DFT results

With PET-MAD, we obtain for FeB-type TiSi (temperature: 1600) a thermal expansion anisotropy (α$_{max}$ − α$_{min}$ along the cell axes) from 300 K to 1600 K in MD with a universal potential of 5.7 10⁻⁶/K.
Calculations on Zr3GaN (Cmcm) (temperature: 1600) with PET-MAD yield a thermal expansion anisotropy (α$_{max}$ − α$_{min}$ along the cell axes) from 300 K to 1600 K in MD with a universal potential of 4.9 10⁻⁶/K.
Calculations on TaHfN (No. 129) (temperature: 1600) with PET-MAD yield a thermal expansion anisotropy (α$_{max}$ − α$_{min}$ along the cell axes) from 300 K to 1600 K in MD with a universal potential of 5.8 10⁻⁶/K.
Calculations on ScCeSi (No. 139) (temperature: 1600) with PET-OMat yield a thermal expansion anisotropy (α$_{max}$ − α$_{min}$ along the cell axes) from 300 K to 1600 K in MD with a universal potential of 11.0 10⁻⁶/K.
Calculations on Ru7B3 (P63mc) (temperature: 1600) with PET-MAD yield a thermal expansion anisotropy (α$_{max}$ − α$_{min}$ along the cell axes) from 300 K to 1600 K in MD with a universal potential of 2.3 10⁻⁶/K.
Calculations on MoHfN (No. 129) (temperature: 1600) with PET-MAD yield a thermal expansion anisotropy (α$_{max}$ − α$_{min}$ along the cell axes) from 300 K to 1600 K in MD with a universal potential of 3.5 10⁻⁶/K.